Calculated properties

PBE gives TiRuSi (space group Pnma) (remark: doubtful: it includes the strain energy of another functional's geometry) a formation energy of -0.78 eV per atom. rVV10 gives 1T-CrSe2 a formation energy of -0.42 eV per atom. PBEsol gives NbWTa (space group No. 156) (remark: doubtful: it includes the strain energy of another functional's geometry) a formation energy of 0.34 eV per atom. PBEsol gives HgCuNaTe2 (space group No. 115) a formation energy of -0.16 eV per atom. r2SCAN+D3(BJ) predicts that ordered InTe0.5Se0.5 (space group No. 186) has a formation energy of -0.54 eV per atom. MACE-MPA-0 (machine-learned potential) gives Sn2CaBaO6 (space group No. 123) a formation energy of -2.28 eV per atom. SevenNet-l3i5 (machine-learned potential) gives ordered Mg0.5Hg0.5Se5 (space group No. 12) a formation energy of -0.10 eV per atom. PBEsol predicts that Ga2B2N3P (space group P3m1) has a formation energy of -0.46 eV per atom.